ordered PbSe$_{0.25}$Te$_{0.75}$ (space group #65) / PBEsol (remark: without LO-TO splitting) / ω$_{max}$(Γ) 114 cm^-1
Mn2 Sn1 (space group #129) / PET-OMat-S (machine-learned potential) (remark: without LO-TO splitting) / ω$_{max}$(Γ) 216 cm^-1
zinc-blende MgSe (space group F-43m) / HSE06 (remark: without LO-TO splitting) / ω$_{max}$(Γ) 272 cm^-1
Br1 Cl4 I1 K2 Th1 (space group #8) / r2SCAN (remark: without LO-TO splitting) / ω$_{max}$(Γ) 292 cm^-1